{"formula": "Ca2SnP", "sg": "Cmcm", "xc": "r2SCAN+rVV10", "compression modulus [GPa]": 40}